Computed values

According to r²SCAN+rVV10, Ba₈Rh₃Ag (R3̄m, no. 166) has a layer exfoliation energy of 29.0 meV/Å², an exfoliation energy E_exf of 175 meV atom⁻¹, a density of states D(EF) of the free-standing layer of 0.50 per eV per atom, a monolayer work function of 2.23 eV and a monolayer thickness excluding van der Waals radii of 3.26 Å.
At the r²SCAN+rVV10 level, MgGa₂Br₂Cl₆ (P3̄, no. 147) (remark: The exfoliation energy lies outside the usual range, so it may be wrong) shows a layer exfoliation energy of 4.9 meV/Å², an exfoliation energy E_exf of 15 meV atom⁻¹, a single-layer ionization energy (IE) of 8.04 eV, a χ (monolayer) of 3.62 eV and a monolayer thickness excluding van der Waals radii of 9.09 Å.